DFT results

fluorinated monoclinic ZrO₂(1̄11) with a surface F density of 18.0 × 10¹⁴ cm⁻², surface Zr atom (bonded to 3 F and 4 O; 2.7 Å below the surface's top heavy atom; one of 3 alike) / r2SCAN on r2SCAN+rVV10 geometries (remark: the surface is metastable, as it has a lower form) / Bader charge on Zr in the ground state: 2.70 e / net Bader charge of the core-ionized zirconium atom, core-hole charge included: 2.78 e